First-principles data

ScNbN2 (space group P-3m1) by PET-OMAD-S (machine-learned potential) => transverse speed of sound in a polycrystal 4.803 km/s, elastic Debye temperature 720.0 K
As2Mg6Mn (space group P3) by MACE-MPA-0 (machine-learned potential) => transverse speed of sound in a polycrystal 2.038 km/s, elastic Debye temperature 249.9 K
AlBGa4N6 (space group R3) by r²SCAN => transverse speed of sound in a polycrystal 4.922 km/s, elastic Debye temperature 749.8 K
Fe2SiSn (space group P4/mmm) by GGA-PBEsol => transverse speed of sound in a polycrystal 2.863 km/s, elastic Debye temperature 412.4 K
BaFeO6Os (space group P-31m) by PET-OMat-S (machine-learned potential) => transverse speed of sound in a polycrystal 2.098 km/s, elastic Debye temperature 282.1 K
Fe5PtPdNi (space group Imma) by MACE-MPA-0 (machine-learned potential) => transverse speed of sound in a polycrystal 2.397 km/s, elastic Debye temperature 341.3 K
ZrTaCoSi2 (space group I-4m2) by GGA-PBEsol => transverse speed of sound in a polycrystal 2.530 km/s, elastic Debye temperature 339.9 K
Co5Ga4Mn (space group P4/mmm) by r²SCAN (remark: doubtful: the cell isn't fully relaxed) => transverse speed of sound in a polycrystal 3.192 km/s, elastic Debye temperature 467.2 K
CdCs4Sn2Zn (space group C2/m) by r²SCAN => transverse speed of sound in a polycrystal 0.985 km/s, elastic Debye temperature 92.34 K
MoPt3 (space group P6_3/mmc) by GGA-PBEsol => transverse speed of sound in a polycrystal 2.450 km/s, elastic Debye temperature 331.6 K
CdMg2Se4Sn (space group Fmmm) by SevenNet-l3i5 (machine-learned potential) => transverse speed of sound in a polycrystal 2.242 km/s, elastic Debye temperature 260.2 K
Mn6Zn7 (space group R-3m) by r²SCAN (remark: not the ground state) => transverse speed of sound in a polycrystal 2.657 km/s, elastic Debye temperature 360.5 K
HgZnSn2Sb4 (space group Ama2) by MACE-MPA-0 (machine-learned potential) => transverse speed of sound in a polycrystal 1.376 km/s, elastic Debye temperature 142.4 K
Ca2CdTe3 (space group Immm) by GGA-PBEsol => transverse speed of sound in a polycrystal 2.043 km/s, elastic Debye temperature 218.1 K
Pd3Zn (space group Cmmm), in the unit cell of Pd3Au by GGA-PBEsol => transverse speed of sound in a polycrystal 2.052 km/s, elastic Debye temperature 277.5 K
Al4As3GaSb2 (space group I-4m2) by r²SCAN => transverse speed of sound in a polycrystal 3.062 km/s, elastic Debye temperature 344.9 K
Al6SbAs5 (space group R3) by r²SCAN => transverse speed of sound in a polycrystal 3.297 km/s, elastic Debye temperature 378.7 K
RbHg2InTe4 (space group I222) by r²SCAN => transverse speed of sound in a polycrystal 1.153 km/s, elastic Debye temperature 111.8 K
PbCdF4 (space group C2/m), on the lattice of PbCuF4 by r²SCAN => transverse speed of sound in a polycrystal 1.637 km/s, elastic Debye temperature 221.6 K
Ga4O12ScY3 (space group Pm) by r²SCAN => transverse speed of sound in a polycrystal 3.907 km/s, elastic Debye temperature 588.9 K
Cr7Ga (space group I4/mmm) by r²SCAN (remark: doubtful) => transverse speed of sound in a polycrystal 4.170 km/s, elastic Debye temperature 575.1 K
Si3CSe8 (space group C2) by GGA-PBEsol => transverse speed of sound in a polycrystal 1.394 km/s, elastic Debye temperature 151.8 K
AsLa2Sb (space group Fd-3m) by PET-OMAD-S (machine-learned potential) => transverse speed of sound in a polycrystal 2.302 km/s, elastic Debye temperature 242.5 K
H4PtSr (space group Immm) by GGA-PBEsol => transverse speed of sound in a polycrystal 1.727 km/s, elastic Debye temperature 252.3 K